DFT results

PBE0-D3(BJ)//ωB97X-D3(BJ) run on the gas-phase ion-pair formation e⁻ + LaCl2Br → LaClBr⁺ + Cl⁻ + e⁻ (remark: not checked against measurements) finished: minimum energy thermochemically required for the reaction at 0 K = 7.66 eV
harmonic transition-state theory on r2SCAN+rVV10//rev-vdW-DF2 run on acac* → CH₃C(O)CC(CH₃)O* + H* reaction on aluminum/nickel-terminated NiAl(110), acac: acetylacetonate (remark: the same calculation in rev-vdW-DF2 missed its lab check on barriers) finished: log10 of the forward rate constant in s⁻¹ at 200 °C = 7.8, log10 of the forward rate constant in s⁻¹ at 300 °C = 8.5, log10 of the forward rate constant in s⁻¹ at 400 °C = 9.1, common logarithm of the rate constant of the back reaction in s⁻¹ per site, at 300 °C and unit coverages = 6.7
ωB97X-D3(BJ) run on reactant complex of the gas-phase oxidative addition Ru(PhEt) + HI → RuH(PhEt)I, triplet; PhEt: ethylbenzene finished: net Hirshfeld charge on the first reactant moiety = -0.11 e, integrated spin density on the atoms of reactant 1 = 1.88
r2SCAN on r2SCAN+rVV10 geometries run on (2×1)-reconstructed Si(100) surface with each dimer atom capped by one H, surface Si atom (bonded to 3 Si, and to In of the adsorbate; level with the adsorbate-free surface's top heavy atom) beside the adsorbed product of the step Si-H* + InMe3 → Si-InMe2* + CH4, surface coverage 0.85 nm⁻² (remark: the product may have lower forms) finished: Q_Bader of Si (ground state) = -0.10 e, Q_Bader of Si (final state, incl. core-hole charge) = -1.30 e
detailed balance with unit sticking on optB88-vdW//rev-vdW-DF2 run on Ir(CH2CHCHCH2)Cp adsorbed on Ir(111) (remark: the same calculation in rev-vdW-DF2 missed its lab check on binding energies) finished: log10 k_des (s⁻¹) at 200 °C = 6.8, log10 k_des (s⁻¹) at 300 °C = 8.8, log10 k_des (s⁻¹) at 400 °C = 10.1
r2SCAN + Landauer transport run on the (115)[1-10] symmetric tilt grain boundary in C11b MoSi2 (remark: this method missed its lab check on pure metals' clean boundaries; sensitive to the cell, as the crystal has few channels; may not be converged) finished: specific resistance = 9.37 fΩ m², average electron reflection coefficient = 56.1 %, Landauer conductance per unit cross-sectional area = 0.05987 ×10¹⁵ S/m²
DFT-r2SCAN run on interstitial C at the coincidence interface of Si-terminated CoSi2(111) with β-Si3N4(0001), optimal segregation site, A = 0.49 nm² per solute, coincidence lattice of 4:1 surface meshes, azimuthal rotation 0°, Si₃N₄ strained by -1.2% and -1.2% (remark: an idealized interface, with no sites tried inside the Si3N4) finished: shortest C-Si distance from the solute = 1.76 Å, shortest C-Co distance from the solute = 2.02 Å, Bader charge on the C solute atom = -2.38 e, Hirshfeld-partitioned magnetic moment of solute C = 0.00 μ_B, V_Voronoi of the C solute = 9.9 Å^3
transition-state theory on optB88-vdW//r2SCAN+rVV10 run on bare Cu(111) surface, reaction HfCp(NMe2)3 → C11H22HfN3* + H* (by C-H scission; HfCp(NMe2)3 = (cyclopentadienyl)tris(dimethylamido)hafnium) at a full inhibitor layer of pyridine (bound by pyridine → C5H4N* + ½ H2; 4.7 per nm²), cell footprint 1.48 nm², gas pressure set to 10 Pa (remark: not checked against measurements; a product has no bond to the surface, and might desorb; the inhibitors move aside, over an unknown barrier; with estimated vibrations) finished: log10 of the reverse rate constant in s⁻¹ at 250 °C = 0.8
DD-PBE0 on HSE06 geometries run on 4H-SiC, (N_C–Fᵢ) defect complex, 4H polytype, charge +1, spin 1/2, on the quasi-cubic site of C, about Cs symmetry, nucleus: Si with 4 C at 1.87 to 1.91 Å, 2.44 Å from the atom with the most spin (remark: this charge is never the stable one) finished: atomic spin population (Voronoi partitioning) = 0.001 electrons
DFT-PBEsol run on wurtzite-structure AlN containing 8.33 at.% calcium and 8.33 at.% titanium relative to total cations, (0001) thin film under -3% biaxial strain, one quasirandom Al₄₀Ca₄Ti₄N₄₈ supercell, monodomain state (remark: not checked against measurements) finished: piezoelectric stress coefficient e33 = 1.12 C/m², piezoelectric stress coefficient e31 = -0.69 C/m², piezoelectric stress coefficient e15 = -0.57 C/m², effective piezoelectric stress coefficient e31,f of a clamped film = -1.09 C/m²
PBE0-D3(BJ)//ωB97X-D3(BJ) run on bond scission in a free Rh(OAc) molecule yielding Rh and OAc (remark: not checked against measurements; a ground state's spin is unsure; an atom's spin-orbit lowering may be too small) finished: BDE(0 K) = 3.38 eV
r2SCAN+rVV10//rev-vdW-DF2 run on the reaction SiH3Cl* → SiH3* + Cl* on Si-terminated NiSi2(111) (remark: not checked against measurements) finished: reaction energy at infinite separation of the adsorbed species = -1.07 eV
CCSD(T)//ωB97X-D3(BJ) run on gaseous Nb(NH2)3, name: triamidoniobium (remark: not checked against measurements) finished: ionisation energy (vertical) = 6.48 eV, adiabatic ionization potential = 5.75 eV
DFT-r2SCAN run on amorphous InGaZnO_x (In/Ga/Zn molar ratio 3/1/1), 17 O atoms (those within 4 Å of the defect) at an O vacancy holding two H (charge 0; as two H on metals; the missing O was bonded to 2 In and 2 Zn; nearest metals Zn at 1.9 Å, In at 2.2 Å, Zn at 2.5 Å, In at 2.5 Å and Zn at 3.0 Å) (remark: not checked against measurements; a learned potential made the glass) finished: mean O 1s ΔBE (initial state, same atoms, defective minus defect-free) = 0.09 eV
LAK on r2SCAN geometries run on amorphous InGaZnO_x (In/Ga/Zn molar ratio 2/1/1), O atom (bonded to 1 In, 1 Ga and 1 Zn; 3.27 Å from the defect) at interstitial H (charge -1; as H on metal; nearest metals Zn at 1.6 Å, Ga at 1.8 Å, In at 3.0 Å, In at 3.2 Å and Zn at 3.3 Å) (remark: such values missed their lab check; a learned potential made the glass; usually not the lowest form at this charge) finished: ¹⁷O C_Q = 4.35 MHz
DFT (LDA) run on rutile cell of 8 TiO₂ formula units with 1 Ti replaced with Mg and 1 O atom removed, coherent epitaxial (101) film on SnO₂, most stable of the arrangements tested, P1 structure, in the ideal rutile frame (remark: the same calculation in PBEsol on the r2SCAN+rVV10 structure missed its lab check; for one orientation of the dopants) finished: optical dielectric constant ε_opt (E ∥ a) = 5.76, b-axis optical permittivity = 5.72, ε^∞_cc = 6.74
DFT-HSE06 run on ZnGaInO₄ (P2/m, No. 10), Mn_Ga, Ga and Zn ordered in rows, charge +1, spin 3/2, about Cs symmetry, nucleus: O with 1 Mn at 1.85 Å, 1 Ga at 1.90 Å and 1 Zn at 2.07 Å, 1.85 Å from the atom with the most spin, mean of 2 alike finished: a_iso(¹⁷O) = -10.6 MHz, electron–nuclear dipolar coupling constant T for ¹⁷O (A∥ = A_iso + 2T) = 4.57 MHz, electric quadrupole interaction constant eQV_zz/h of O-17 = 5.81 MHz, EFG asymmetry (V_xx − V_yy)/V_zz = 0.21, atomic spin population (Voronoi partitioning) = 0.037 electrons, s-orbital spin population in the atom's PAW sphere = 0.003 electrons
rev-vdW-DF2 run on cyclo[CH(SiH)CHCHCHCH] adsorbed on Si-terminated ZrSi2(021) (axes c < a < b) (remark: this method missed its lab check) finished: formation energy (gas-phase references: SiH₄, CH₄, H₂) = 4.69 eV
scalar-relativistic r2SCAN run on single gas-phase pair of neutral Li and K atoms, lowest-energy spin-unrestricted solution found finished: S² expectation value at an internuclear distance of 1.2 Å = 0.00, S² expectation value at an internuclear distance of 1.3 Å = 0.00, S² expectation value at an internuclear distance of 1.4 Å = 0.00, S² expectation value at an internuclear distance of 1.5 Å = 0.00, S² expectation value at an internuclear distance of 1.6 Å = 0.00, S² expectation value at an internuclear distance of 1.8 Å = 0.01
r2SCAN+rVV10 run on tBuCOOH adsorbed on Mo(110), with half a layer of O in threefold hollows (2×1), 0.89 intact molecules per nm² finished: adsorption-induced deformation energy of the surface = 0.15 eV, adsorbate contribution to the deformation energy = 0.35 eV, interaction energy between the distorted adsorbate and distorted surface = -2.13 eV, nonlocal correlation contribution to the adsorption energy (dispersion) = -0.51 eV
transition-state theory on r2SCAN+rVV10 run on bare W(110), bis(ethylcyclopentadienyl)ruthenium adsorbed on a full inhibitor layer of ethanol (bound by EtOH → C2H5O* + ½ H2; 6.7 per nm²), 1.48 nm² cell (remark: not checked against measurements; with estimated vibrations) finished: Arrhenius parameter E_a of molecular desorption at 250 °C = 0.54 eV, log10 of the prefactor of molecular desorption in s⁻¹ at 250 °C = 18.2, lg(k_des/s⁻¹), molecular desorption, T = 150 °C = 11.8, lg(k_des/s⁻¹), molecular desorption, T = 250 °C = 13.0
B2GP-PLYP-D3(BJ)//ωB97X-D3(BJ) run on gaseous InBr3(SMe2), name: tribromo(dimethyl sulfide)indium (remark: not checked against measurements; DFT may falsely share the charge between the ion's pieces) finished: adiabatic ionization energy (AIE) with the cation as a loose complex of fragments = 9.06 eV
PBE0-D3(BJ)/SMD//B3LYP-D4 with 12 explicit outer waters run on ligand-exchange equilibrium [TiO(H₂O)₅]²⁺ + C₂H₈O₇P₂ ⇌ [Ti(C₂H₇O₇P₂)(OH)(H₂O)₃]²⁺ + 2 H₂O in water, ligand, in any protonation state: 1-hydroxyethane-1,1-diphosphonate (remark: not checked against measurements, and ωB97M-V/SMD's mean absolute error on binding constants is 1.8 log units) finished: logarithmic equilibrium constant log K at 25 °C = 3.1
PW6B95-D3(BJ)//ωB97X-D3(BJ) run on gas-phase ligand-exchange reaction Co(CH₂CHCH₂)(CO)₃ + Si₂H₆ → CoH(CO)₃ + CH₂CHCH₂SiH₂SiH₃ (remark: not checked against measurements; DFT didn't confirm the whole path; a structure keeps a stray imaginary mode; part of the path wasn't followed, so the barrier may be higher) finished: ΔH‡(298 K) from separated reactants on the singlet surface = 121.3 kJ/mol
HSE06 (partly with r2SCAN force constants) + T-matrix and Boltzmann transport run on AlSb (F4̄3m, No. 216), P_Al, neutral defects at 1e20 cm⁻³ (remark: the same calculation in r2SCAN missed its lab check; from a small supercell, whose images affect the defect strongly) finished: ⟨τ_ph-def⁻¹⟩ at 0.5 THz (mass difference only) = 6.8e-05 ns⁻¹, ⟨τ_ph-def⁻¹⟩ at 1 THz (mass difference only) = 0.0014 ns⁻¹, ⟨τ_ph-def⁻¹⟩ at 1.5 THz (mass difference only) = 0.013 ns⁻¹, ⟨τ_ph-def⁻¹⟩ at 2 THz (mass difference only) = 0.076 ns⁻¹, ⟨τ_ph-def⁻¹⟩ at 3 THz (mass difference only) = 0.091 ns⁻¹
transition-state theory on PBE0-D3(BJ) run on gas-phase reaction GaMe2(OiPr) → GaHMe2 + Me2CO (remark: not checked against measurements; the saddle lies below the separated products) finished: base-10 logarithm of the high-pressure limiting rate constant (in s⁻¹) at 200 °C = 0.0, base-10 logarithm of the high-pressure limiting rate constant (in s⁻¹) at 300 °C = 2.3, base-10 logarithm of the high-pressure limiting rate constant (in s⁻¹) at 400 °C = 3.9
ωB97M-V//ωB97X-D3(BJ) run on electron-attachment-induced cleavage of vapor-phase RhH(PF₃)₃ into neutral Rh(PF₃)₃ and the atomic hydrogen anion (remark: not checked against measurements) finished: minimum energy thermochemically required for the reaction at 0 K = 2.41 eV
ωB97M-V//ωB97X-D3(BJ) run on gaseous InHEt, name: ethylhydridoindium (remark: not checked against measurements) finished: ionisation energy (vertical) = 7.04 eV, adiabatic ionization potential = 6.12 eV, vertical electron affinity (VEA) = 0.85 eV, electron affinity E(optimized neutral) − E(optimized anion) = 1.29 eV, anion vertical electron detachment energy (VEDE) = 1.55 eV
r2SCAN+rVV10//rev-vdW-DF2 run on (C5H5)Al(N(CH₃)₂)2 adsorbed on RhAl(110) with mixed Al/Rh termination (remark: the same calculation in rev-vdW-DF2 missed its lab check; some starts fell apart, so it may be short-lived) finished: energy of formation from gaseous Al(N(CH₃)₂)2Cp = -3.36 eV, formation energy (reference phases: Al(s), CH₄(g), NH₃(g), H₂(g)) = 7.09 eV
HSE06 on r2SCAN geometries run on amorphous In-Ga-Zn oxide (In:Ga:Zn = 3:1:2), O atom (bonded to 3 In at 2.10 to 2.24 Å), defect-free, quenched sample 1 (remark: such values missed their lab check; a learned potential made the glass) finished: ¹⁷O C_Q = 5.02 MHz
r2SCAN+rVV10 run on hydroxyl-covered (0001) face of alpha-Al₂O₃ with 15.3 bridged OH groups/nm², loss peak (mostly the O-H stretch of OH bonded to two Al) in the infrared difference spectrum (after less before, reacting groups only, field normal to the surface, 20 cm-1 line width) of the step O-H* + SiH2Cl2 → O-SiH2Cl* + HCl, 1.4 nm² surface cell (remark: not checked against measurements; the product may have lower forms) finished: per-cell reduction in infrared intensity I_IR, from peak height as a single-line equivalent = 25 km/mol
r2SCAN+rVV10 run on NH₃ adsorbate on F-modified α-cristobalite SiO₂(101) (F: 4.9 nm⁻²), 0.61 intact molecules per nm² finished: adsorption-induced deformation energy of the surface = 0.04 eV, adsorbate contribution to the deformation energy = 0.00 eV, interaction energy between the distorted adsorbate and distorted surface = -0.38 eV, nonlocal correlation contribution to the adsorption energy (dispersion) = -0.10 eV, ΔZPE of adsorption = 0.05 eV, largest harmonic wavenumber of the adsorbed species = 3574 cm-1